First-principles data

Calculations on the first intermediate in the aqueous cleavage of the Si-O bond of SiF2-O in the ring SiF2O(SiH2O)3 (a cluster model of SiO2) by water (helped by H3PO4) (3 further explicit waters, etchant at 1 mol/L, associative path; at this point: adduct) with B3LYP-D4/C-PCM yield an internuclear distance of the scissile Si–O bond to the leaving group of 1.672 Å.
Calculations on the product complex of the gas-phase ligand exchange Ru(acac)2(CO)2 + Si2H6 → RuH(acac)(CO)2 + CH3C(O)CHC(CH3)OSiH2SiH3 (singlet; acac: acetylacetonate) with ωB97X-D3(BJ) yield a d(Si–O) for the bond formed by the reaction of 1.70 Å and a Si-O Mayer bond order (bond formed by the reaction) of 0.96.
Calculations on the reactant complex of the gas-phase reaction Si(OCH3)3(CH2CH2CH3) + SiH(OSiH3)3 → Si(OCH3)2(CH2CH2CH3)(Si(OSiH3)3) + CH3OH (singlet; second reactant: a molecular model of a hydride; surface modeled: silica) with ωB97X-D3(BJ) yield a scissile Si–O bond distance of 1.65 Å, a Si–O Mayer BO (bond cleaved in the reaction) of 1.09, a scissile H–Si bond distance of 1.47 Å, a H–Si Mayer BO (bond cleaved in the reaction) of 0.97, an interatomic distance for the Si-Si bond made in the reaction of 4.16 Å and a MBO(Si–Si) for the bond made in the reaction of 0.00.
With B3LYP-D4/C-PCM, we obtain for the third transition state in the aqueous cleavage of the Si-O bond of Si(OH)F2-OH by HF with H3O⁺ (3 further explicit waters, etchant at 1 mol/L, its parts already together, associative path; at this point: Si-O breaks) an internuclear distance of the scissile Si–O bond to the leaving group of 2.416 Å and an imaginary frequency (absolute value) of 96 cm-1.
With B3LYP-D4/C-PCM, we obtain for the first intermediate in the aqueous cleavage of the Si-O bond of Si(OH)2F-OH by HF (3 further explicit waters, etchant at 1 mol/L, associative path; at this point: adduct) an internuclear distance of the scissile Si–O bond to the leaving group of 1.685 Å.
With B3LYP-D4/C-PCM, we obtain for the intermediate in the aqueous cleavage of the Si-O bond of Si(OH)-O at a bridgehead of the cage Si(OSiH2O)3SiH (a cluster model of SiO2) by water (3 further explicit waters, in pure water, associative path; at this point: adduct) an internuclear distance of the scissile Si–O bond to the leaving group of 1.731 Å.
With ωB97X-D3(BJ), we obtain for the transition state of the gas-phase reaction Si(OCH3)3(CH2CH2CH3) + Si(CH3)(OSiH3)3 → Si(CH3)(OCH3)2(CH2CH2CH3) + Si(OCH3)(OSiH3)3 (singlet path; second reactant: a molecular model of a methyl; surface modeled: a low-k organosilicate) a length of the breaking Si–O bond of 1.88 Å, a Mayer bond order (MBO) of the Si–O bond being broken of 0.62, a length of the breaking Si–C bond of 2.12 Å, a Mayer bond order (MBO) of the Si–C bond being broken of 0.55, a length of the developing silicon–carbon bond of 2.08 Å and a MBO of the forming Si–C bond of 0.65.
With B3LYP-D4/C-PCM, we obtain for the second intermediate in the aqueous cleavage of the Si-O bond of Si(NH2)2(OH)-OSiH3 (a cluster model of silicon oxynitride) by HF2⁻ (3 further explicit waters, etchant at 1 mol/L, associative path; at this point: adduct) an internuclear distance of the scissile Si–O bond to the leaving group of 1.740 Å, a Si-F bond length (entering group) of 1.710 Å and an entering group–reaction centre–leaving group bond angle of 172 °.
With B3LYP-D4/C-PCM, we obtain for the second transition state in the aqueous cleavage of the Si-O bond of Si(OH)3-OSiH3 (a cluster model of SiO2) by NH2O⁻ (3 further explicit waters, etchant at 1 mol/L, associative path; at this point: Si-O breaks) an internuclear distance of the scissile Si–O bond to the leaving group of 2.321 Å and an imaginary frequency (absolute value) of 172 cm-1.
Calculations on the second transition state for Si–O bond cleavage by aqueous F⁻ in the SiO₂ cluster model Si(OH)₃-OSi(OH)₃ (1 further explicit water, etchant at 1 mol/L, associative path; at this point: Si-O breaks) with B3LYP-D4/C-PCM yield an internuclear distance of the scissile Si–O bond to the leaving group of 2.333 Å and an imaginary frequency (absolute value) of 133 cm-1.
With B3LYP-D4/C-PCM, we obtain for the first transition state in the aqueous cleavage of the Si-O bond of Si(CH3)(OH)2-OH (a cluster model of a low-k organosilicate) by HF2⁻ (3 further explicit waters, etchant at 1 mol/L, associative path; at this point: Si-F forms and H transfer) an internuclear distance of the scissile Si–O bond to the leaving group of 1.676 Å, an imaginary frequency (absolute value) of 140 cm-1, a r(Si–F, forming) of 2.128 Å and an angle between the incoming and leaving groups at the reaction center of 84 °.
With B3LYP-D4/C-PCM, we obtain for the intermediate in the aqueous cleavage of the Si-O bond of Si(OH)3-OPO(OH)2 (a cluster model of phosphosilicate glass) by H3PO4 (3 further explicit waters, etchant at 1 mol/L, associative path; at this point: adduct) an internuclear distance of the scissile Si–O bond to the leaving group of 1.684 Å.